Calculated properties

We ran DFT-PBE on the (10-10) facet of TiVC2 [R-3m] (5.2 Å thin film) and found that its density of states within about 0.2 eV of the Fermi level is 0.597 states/eV per atom. When WC-type molybdenum monophosphide is calculated with DFT-PBE, the density of states within about 0.2 eV of the Fermi level is 0.406 states/eV per atom and the mean Fermi velocity is 6.006 10⁵ m/s. We ran DFT-PBE on the (001) facet of RuCo [P2/m] (12.7 Å thin film) and found that its density of states within about 0.2 eV of the Fermi level is 1.472 states/eV per atom, its spin polarisation near the Fermi level is -7.84 % and its largest spin moment on one atom is 1.529 μB. When the (11-20) surface of CSi3 [R3m] (5.0 Å film) is calculated with WC, the density of states within about 0.2 eV of the Fermi level is 0.362 states/eV per atom. When CuO (copper monoxide) [P42/mmc] is calculated with WC, the density of states within about 0.2 eV of the Fermi level is 0.544 states/eV per atom and the mean Fermi velocity is 3.021 10⁵ m/s. We ran PBE+D3 on the (11-20) surface of AgAuCuSn [P3m1] (8.4 Å film) (remark: doubtful: the k-mesh, or the interpolation on it, may be too coarse) and found that its density of states within about 0.2 eV of the Fermi level is 0.325 states/eV per atom. When a (110) film of AlCu (about 14 Å thick, with In for the outermost Al) is calculated with DFT (LDA) (remark: doubtful), the density of states within about 0.2 eV of the Fermi level is 0.291 states/eV per atom. When a (101) surface slab of NiFe (~10 Å slab cut parallel to the {111} planes of the cubic parent structure) is calculated with DFT-PBEsol, the density of states within about 0.2 eV of the Fermi level is 0.887 states/eV per atom, the spin polarisation near the Fermi level is -55.14 % and the largest spin moment on one atom is 2.733 μB. We ran DFT (LDA) on the (10-10) facet of Cr3NiSb4 [P-3m1] (10.3 Å thin film) and found that its density of states within about 0.2 eV of the Fermi level is 0.646 states/eV per atom, its spin polarisation near the Fermi level is 5.43 % and its largest spin moment on one atom is 3.103 μB. We ran DFT-PBEsol on the (100) facet of WRuN [P4/nmm] (7.0 Å thin film) and found that its density of states within about 0.2 eV of the Fermi level is 0.665 states/eV per atom. We ran vdW-DF2 on AuCu2Al [Pmmm] (remark: doubtful: it relaxed to a cell whose proportions differ from the given one's by over 8%) and found that its density of states within about 0.2 eV of the Fermi level is 0.318 states/eV per atom, its mean Fermi velocity is 9.656 10⁵ m/s, its shear modulus (Hill average) is 20.81 GPa, its Young's modulus (Hill average) is 58.32 GPa, its Poisson's ratio (Hill average) is 0.401 and its longitudinal speed of sound in a polycrystal is 3.674 km/s. We ran DFT-PBEsol on the (101) facet of RuNiSi4 [P4/mmm] (9.5 Å thin film) and found that its density of states within about 0.2 eV of the Fermi level is 0.521 states/eV per atom.